Simulation summary

Task: estimate the PBE against the same structure result for BCrO<sub>3</sub> (Pnma) (compare: structure).
Answer: ΔE<sub>PBE</sub> relative to the trial's reported lower-energy structure 45 meV per atom

Task: estimate the PBE against the same structure result for TaON (P21/m) (compare: structure).
Answer: ΔE<sub>PBE</sub> relative to the trial's reported lower-energy structure 69 meV per atom